Computed values

Crystal  Space group  Theory  Lowest Γ-point phonon frequency excluding acoustic modes (imaginary reported as negative) [cm⁻¹]
Zn3SnSeTe3  P4/mmm  HSE06  -114.1
Ba3Se2Te  P-3m1  LDA  61.66